Simulation summary

crystal & space group & case & functional & remark & result \\
\hline
ordered In$_{0.25}$Al$_{0.75}$As & P$\bar{4}$3m, #215 & Li$_{\mathrm{i}}$ center, ordered phase of the alloy & HSE06 hybrid DFT & a lower state may be missing; this method missed its lab check & highest stable charge 1 e; lowest stable charge 0.00 e \\
H interstitial near the amorphous Al$_2$O$_3$/amorphous Si$_3$N$_4$ interface & - & 2.3 Å from interface 2 in a-Si$_3$N$_4$, bonded to 1 N for q = +1 and to 1 Si for q = -1 & r2SCAN meta-GGA & one site in one model; the same calculation in HSE06 missed its lab check & transition level above valence band of amorphous Si3N4 (+1/-1) 1.74 eV \\
TiAl & P4/mmm & cleavage on the (100) plane, L10 structure, cut between atomic planes 1.99 Å apart, with Ti and Al outermost on both sides & PBEsol on rescaled r2SCAN geometries & not checked against measurements; may be of another magnetic state & relaxed work of separation (both faces together, in the 1×1 cell) 3.68 J/m²; rigid work of separation (both faces together, unrelaxed) 3.70 J/m²; peak traction (in rigid separation, estimated at r2SCAN's peak opening) 22.3 GPa \\
CH$_3$OH* → CH$_3$O* + H* on Mo(110) precovered with 1.7 C$_6$H$_6$/nm² & - & A = 1.75 nm² & harmonic transition-state theory on optB88-vdW//rev-vdW-DF2 & the same calculation in rev-vdW-DF2 missed its lab check on clean surfaces' barriers & log10 of the forward rate constant in s⁻¹ (200 °C) 10.8; log10 of the forward rate constant in s⁻¹ (300 °C) 11.1; log10 of the forward rate constant in s⁻¹ (400 °C) 11.4; log10 of the backward rate constant in s⁻¹ (300 °C, per site at unit coverages) -2.7 \\
monoclinic HfO$_2$ & P2$_1$/c, #14 & Nb$_{\mathrm{Hf}}$-Sr$_{\mathrm{Hf}}$ pair, charge -2, spin 1/2, about C1 symmetry, nucleus: Nb with 7 O at 1.93 to 2.32 Å, part of the defect and with the most spin & r2SCAN on HSE06 geometries & not checked against measurements & quadrupole coupling eQVzz/h of ⁹³Nb -99.5 MHz \\
clean β-Ga$_2$O$_3$ (010) surface & - & ordered monolayer of the alcohol C12H26O (R-OH → RO* + H*, R = dodecyl, H* on a surface anion) & rev-vdW-DF2 & not checked against measurements; the uncoated surface has a lower, rebuilt form; a small difference, which magnifies errors & reaction energy per added molecule (on going from 2.91 to 4.37 per nm², negative if favourable) -2.3 eV \\
hydroxyl-covered wurtzite-type ZnO(0001) bearing 5.6 bridge-bonded OH groups per square nanometer & - & surface O atom (bonded to H and 2 Zn; 0.1 Å above the adsorbate-free surface's top heavy atom) beside the adsorbed product of the step OH* + AcOH → OAc* + H2O, coverage 0.92 × 10¹⁴ cm⁻² & HSE06 ΔSCF on r2SCAN+rVV10 geometries & the slab has an unscreened polarization field; the slab's own field lowers the top's lines by roughly 0.2 eV against the substrate's; the product may have lower forms & core-level O 1s binding energy (from the vacuum level of the adsorbate-free surface, calibrated to one measured line) 534.25 eV; core-level O 1s binding-energy shift (relative to the substrate's own line) 1.14 eV \\
2×1 reconstruction of the clean Ge(001) surface & - & reaction AlCl3(g) → AlCl2* + Cl* (dissociative adsorption; the two halves go to the two atoms of one dimer) at whichever two nearby dimer atoms give the lowest path (bare Ge and bare Ge), surface supercell of 2.56 nm² & RPBE//r2SCAN+rVV10 & r2SCAN+rVV10 missed its lab check on barriers; the saddle may be that of another motion & activation barrier (from the adsorbed state) 0.44 eV; transition-state energy (relative to the separated reactants) -0.43 eV; reverse barrier -0.11 eV; overall barrier (largest rise from any state to a later one) 0.56 eV \\
Ge–Ge bond oxidation in GeH$_2$(GeH$_3$)-GeH$_3$ (a germanium cluster model) by H$_2$O$_2$ in aqueous solution & - & single-step oxidation in 1 M etchant, 4 extra water molecules treated explicitly & r2SCAN-D4/SMD//B3LYP-D4 & this method missed its lab check & Gibbs energy of the reactant complex relative to the separated reactants (25 °C) 25.7 kJ/mol; Gibbs energy of the transition state relative to the separated reactants (2 Ge-O bonds form, Ge-Ge breaks and O-O breaks, 25 °C) 129.8 kJ/mol; Gibbs energy of the product complex relative to the separated reactants (25 °C) -323.7 kJ/mol \\
gas-phase formation of WH$_3$(O)F and BH$_2$F from WH$_2$(O)F$_2$ and BH$_3$ via ligand exchange & - & - & r2SCAN-D4//ωB97X-D3(BJ) & not checked against measurements & reaction enthalpy at 298 K -47.8 kJ/mol \\
H interstitial in amorphous In-Ga-O (In:Ga = 1:1) & - & sample #5 (180 atoms), Fermi level at the CBM, relative to ½H$_2$ & r2SCAN meta-GGA & a learned potential made the glass; the activation energy is too high, to judge by measurements & lowest formation energy plus long-range migration barrier (charge +1) 0.06 eV \\
amorphous SiO2 with 1.4 free OH per nm² & - & etch step (*O)3Si(OH) + HF(g) + H2O(g) → (*O)2SiF(OH) + *OH + H2O(g) (HF breaking the Si-O back bond, with H2O as the proton's relay), at the Si that starts bonded to O at 1.62, O at 1.63, O at 1.65 and O at 1.66 Å, whose 1.66 Å bond breaks, 1.45 nm² cell & HSE06-D3(BJ)//r2SCAN+rVV10 with a ωB97M-V cluster correction & not checked against measurements; one patch of a glass that a learned potential made; one site of one small amorphous model; the surface is metastable, as it has a lower form & co-adsorption energy of both molecules before reaction (negative if bound) -1.19 eV \\
non-crystalline SnO$_2$ & - & reaction Sn-O + H2 → Sn-H + H-O of one molecule with one Sn-O bond, representative scissile bond of 2.03 Å, attacked Sn center 6-fold coordinated by O, departing O 3-fold by Sn, angled 107° and 127° from that bond & r2SCAN+rVV10 & a learned potential made the glass; reducing the cations instead may be far more favourable; the attacked bond doesn't fully break & zero-point correction to the transition-state energy (relative to the free gas and the empty glass) 0.10 eV \\
Al & Fm$\bar{3}$m, #225 & iridium replacing aluminum at the pure edge (1/2)⟨110⟩ dislocation, b = 1/2⟨110⟩, ξ ∥ ⟨112⟩, (111) glide plane, defect repeated periodically every 9.8 Å along the line & DFT (PBEsol) & - & distance from Ir to its nearest atom (at the core) 2.61 Å; Löwdin charge of Ir (at the core) 0.26 e; distance of its best site from the core's centre 3.6 Å; excess Voronoi volume of its best site in the clean core -2.0 % \\
near-interface O vacancy in a-SiO$_2$/β-Ga$_2$O$_3$(010) & - & at a depth of 0.4 Å in amorphous SiO$_2$ from interface 1, with 2 Ga and 1 Si nearest neighbors & TASK & one site in one model; not converged with the cell's size; the same calculation in HSE06 missed its lab check & effective correlation energy U (charge +1) -1.07 eV \\
reaction in water in which H$_2$O$_2$, acting with the F⁻ anion, oxidizes the Si–Ge bond of SiH(GeH$_3$)$_2$-GeH$_3$ (a molecular model of SiGe) & - & 3 additional explicit water molecules, 1 M preassociated etchant, stepwise oxidation & LC-ωPBE-D3(BJ)/SMD//B3LYP-D4 & this method missed its lab check & Gibbs energy of the reactant complex relative to the separated reactants (25 °C) 19.2 kJ/mol; Gibbs energy of the first transition state relative to the separated reactants (Si-O forms and 2 H transfers, 25 °C) 87.7 kJ/mol; Gibbs energy of the intermediate relative to the separated reactants (adduct, 25 °C) 87.1 kJ/mol; Gibbs energy of the second transition state relative to the separated reactants (Ge-O forms, Si-Ge breaks, O-O breaks and H transfer, 25 °C) 137.5 kJ/mol; Gibbs energy of the product complex relative to the separated reactants (25 °C) -386.6 kJ/mol \\
amorphous oxide with a metal composition of In:Ga:Zn = 1:1:4 & - & Ga atom (bonded to 4 O; 2.74 Å from the defect) at an O vacancy with one H 3.4 Å away (charge -1; as H on metal; the missing O was bonded to 1 Ga and 2 Zn; the metals nearest to the vacant site are Zn at 1.6 Å, Zn at 1.7 Å, Zn at 2.1 Å, Zn at 2.2 Å and Zn at 3.3 Å) & r2SCAN meta-GGA & such values missed their lab check; a learned potential made the glass; it may ionize in a larger cell; metals trap two of the electrons, and in HSE06 such forms are almost never as stable as charge +1; includes a lasting rearrangement of the glass & quadrupole coupling C_Q of ⁷¹Ga 8.8 MHz; field-gradient asymmetry η 0.72 \\
Al$_2$Sc & Fd$\bar{3}$m, #227 & freestanding 0.5 nm (100) film, 5 atomic planes thick, aluminum outermost on each side & RPBE on rescaled r2SCAN geometries & this method missed its lab check on elements' work functions & work function 4.22 eV \\
[Mo(C$_2$H$_3$O$_2$)(H$_2$O)$_5$]²⁺ in aqueous solution & - & octahedral, quartet, ligand bound by 1 carboxyl O; ligand, in any protonation state: acetate & ωB97M-V/SMD//B3LYP-D4 with no outer waters & - & Wiberg bond order from Mo to the ligand's carboxyl O 0.50; lowest Wiberg bond order from Mo to water 0.32; highest Wiberg bond order from Mo to water 0.40 \\
β-Ga$_2$O$_3$ (C2/m) with substitutional Ta_Ga at a concentration of 3.2×10²¹ cm⁻³ (8.33% of Ga sites) & - & ordered neutral dopants, site CN = 6 (O neighbors), undoped-host lattice (r2SCAN), site sym. m, w/o SOC & TASK on r2SCAN geometries & the same calculation in HSE06 missed its lab check; dopant states pin the Fermi level, so the carrier count is an estimate & rise of the absorption edge (undoped host with as many electrons in rigid bands) 1.148 eV; optical effective mass (undoped host with as many electrons in rigid bands) 0.467 m_e; unscreened plasma energy (undoped host with as many electrons in rigid bands) 1.94 eV \\
La-doped polar orthorhombic Hf$_{0.5}$Zr$_{0.5}$O$_2$ (Pca2₁) with La on 12.5% of cation sites and charge-compensating vacancies on 3.12% of O sites & - & (111) thin film, in-plane biaxial strain +2%, one Hf$_{14}$Zr$_{14}$La$_4$O$_{62}$ quasirandom supercell, homogeneous ferroelectric switching along the Pbcm path in which O²⁻ penetrates the cation planes & r2SCAN+rVV10 & the polar phase is strongly distorted; includes an atom's hop to another site & mean travel of the anions relative to the cations 0.895 Å; effective charge of an anion over its travel -2.00 e \\
[Hf(C$_5$H$_7$O$_2$)$_2$(H$_2$O)$_4$]²⁺ in aqueous solution & - & square antiprismatic, singlet, ligand bound by 4 carbonyl O; ligand, in any protonation state: acetylacetonate & ωB97M-V/SMD//B3LYP-D4 with no outer waters & - & intrinsic atomic orbital charge on Hf 1.76 e; mean intrinsic atomic orbital charge per acetylacetonate ligand -0.30 e; mean intrinsic atomic orbital charge per water ligand 0.21 e; intrinsic atomic orbital charge on the most positive H 0.444 e \\
CH$_3$NH* → CH$_3$N* + H* on the Mo/Si-terminated (110) surface of tetragonal MoSi$_2$ & - & - & RPBE//rev-vdW-DF2 & - & activation barrier from the adsorbed reactant 1.12 eV \\
diamond cubic Si & - & C$_{\mathrm{Si}}$-Na$_{\mathrm{i}}$ pair, total magnetic moment 1 μB for q = 0 and 0 μB for q = -1 & HSE06 hybrid DFT & one charge is never the lowest (negative U); the pair isn't bound at some charges; such values missed their lab check & relaxation energy (charge 0, from the geometry of charge -1) 0.20 eV; Huang Rhys factor (charge 0, from the geometry of charge -1) 15; effective phonon energy (charge 0, along the 0/-1 configuration coordinate) 13 meV; relaxation energy (charge -1, from the geometry of charge 0) 0.19 eV; Huang Rhys factor (charge -1, from the geometry of charge 0) 15; effective phonon energy (charge -1, along the 0/-1 configuration coordinate) 13 meV \\